Computed values

[LAK on r²SCAN geometries] a-InGaZnO (In:Ga:Zn = 3:1:1), O atom (bonded to 3 In and 1 Ga; 2.81 Å from the defect) at an O vacancy (charge 0; the missing O was bonded to 3 In and 1 Ga; nearest metals In at 1.7 Å, Ga at 1.7 Å, In at 2.6 Å, In at 2.8 Å and In at 3.5 Å) (remark: such values missed their lab check; a learned potential made the glass): C_Q(¹⁷O) = -2.61 MHz
[r²SCAN+rVV10] one Co atom on free-standing pristine graphene, at 2% biaxial tension, at the transition state for passing through: atom–sheet distance, measured from the sheet's mid-plane = 0.25 Å, Bader effective charge of Co, positive for electron loss = 0.78 e, Hirshfeld moment on Co = 0.88 μ_B, net spin magnetization = 1 μ_B, r_min(Co–C) = 1.74 Å, deformation energy, E_def, of the 2D sheet = 10.55 eV
[PBEsol ΔSCF on r²SCAN+rVV10 geometries] bare Ru(0001) slab, surface Ru atom (bonded to 9 Ru, and to Hf of the adsorbate; level with the adsorbate-free surface's top heavy atom) beside intact adsorbed HfF4, coverage 0.99 per nm² (remark: its lab check passed, but had no case like this): binding energy of the Ru 3d5/2 photoemission line (zero at the Fermi level, calibrated using one measured line) = 279.51 eV, ΔBE(Ru 3d5/2) vs. the substrate peak = -0.48 eV
[ωB97X-D3(BJ)] gaseous AsOCl2, name: dichlorooxoarsenic: zero-point energy correction = 0.143 eV
[PBEsol on r²SCAN+rVV10 geometries] free-standing Hf0.5Zr0.5O2 slab (parent phase: antipolar orthorhombic Pbca, orientation: (001), cation layers: 6), indexed on a 10.0 × 5.2 × 5.1 Å cell, Hf and Zr in alternate planes, in-plane lattice relaxed, with areas as cut, bare (remark: not checked against measurements): γ_surf (mean of both faces) = 1.77 J/m^2, E − E(bulk monoclinic P21/c) = 523.7 meV per cation, E(parent bulk) − E(monoclinic P21/c bulk) = 41.1 meV per cation, magnitude of the vacuum-level step across the film = 0.00 eV
[RPBE//rev-vdW-DF2] CH2N_ads → HCN_ads + H_ads on silicon-terminated NiSi2(111) (remark: not checked against measurements): ΔE of reaction with adsorbates at infinite separation = 0.60 eV
[r²SCAN+rVV10//rev-vdW-DF2] reaction Ni(CH2CHCH)* → Ni* + CH2CHCH* on Al/Ni-terminated NiAl(110) precovered with 6.4 Al(CH3) per nm², 0.94 nm² cell (remark: the same calculation in rev-vdW-DF2 missed its lab check on clean surfaces' barriers; the barrier may be far too high, as the path may not begin at the reactant's lowest pose; the saddle has no imaginary mode on a rigid slab; the barrier may be too low, as DFT didn't follow the whole path): ΔΔE_TS (covered − clean, each vs. gas phase) = 0.64 eV
[scalar-relativistic r²SCAN] isolated neutral H–Br atom pair, lowest electronic state found, spin-unrestricted: number of spin-up minus spin-down electrons with the atoms 0.05 Å apart = 0.00, number of spin-up minus spin-down electrons with the atoms 0.07 Å apart = 0.00, number of spin-up minus spin-down electrons with the atoms 0.1 Å apart = 0.00, number of spin-up minus spin-down electrons with the atoms 0.125 Å apart = 0.00, number of spin-up minus spin-down electrons with the atoms 0.15 Å apart = 0.00, number of spin-up minus spin-down electrons with the atoms 0.2 Å apart = 0.00
[r²SCAN+rVV10] perovskite-phase BaTiO3, (111) film at +2% biaxial strain, space group Cm, pseudocubic axes a ≤ b ≤ c (remark: not checked against measurements): average a-axis polar displacement of titanium atoms = 0.135 Å, average polar displacement of Ti along b = 0.139 Å, average c-axis polar displacement of titanium atoms = 0.139 Å
[r²SCAN] diamond cubic Si in Fd-3m, vacancy (V_Si), net spin 1 μB at charge +1 and 0 μB at charge 0 (remark: the spin is unsure; may be wrong, to judge by measurements): configuration-coordinate difference ΔQ between the q = +1 and q = 0 equilibrium geometries = 4.95 amu^½ Å, maximum atomic displacement between charge states +1 and 0 = 0.35 Å
[transition-state theory on r²SCAN+rVV10 (no better than guessing on published processes)] bare Mo(110) versus amorphous Si3N4 with 4.3 NH2 and 4.3 NH per nm², initial uptake of MoCl5 after the inhibitor HCOOH (100 Pa; a layer with a one-molecule gap in each cell wherever it stays), precursor at 10 Pa (remark: this method missed its lab check on sticking probabilities; first steps on ideal surfaces, not a film's selectivity; one patch of a glass that a learned potential made; the slab has a lower form; this approach missed its lab check on selectivity; uptake on Si3N4 may be too low): log10 of the ratio of the uptake rate on Mo(110) to that on Si3N4 at 250 °C = 5.0
[harmonic transition-state theory on r²SCAN+rVV10//rev-vdW-DF2] surface dissociation step CH3CCH2* + * → CH2CCH2* + H* on Al/Ir-terminated IrAl(110) (remark: the same calculation in rev-vdW-DF2 missed its lab check on barriers): log10(k1/s⁻¹), forward step, T = 200 °C = 6.4, log10(k1/s⁻¹), forward step, T = 300 °C = 7.5, log10(k1/s⁻¹), forward step, T = 400 °C = 8.3, log10(k_rev/s⁻¹) at 300 °C, per site at unit coverages = 5.9